First-principles data

Compound  System  Method  Remark  z_cation − z_mid [Å]
single CuInP2S6-type layer of AgAlP2Se6  relaxed from a polar start, dipole pointing up  r2SCAN+rVV10  this method missed its lab check; it has no polar well  0.002